Computed values

C₄La₄O₃S (Cm) / DFT (LDA) (remark: doubtful: it includes the strain energy of another functional's geometry) / energy of mixing from LaCO and LaCS in the C2/m structure 103.6 meV/atom